{"compound": "Ca2Au3Ga5", "space_group": "Cmc21", "method": "r2SCAN", "density of states at the Fermi level [per eV per atom]": 0.34}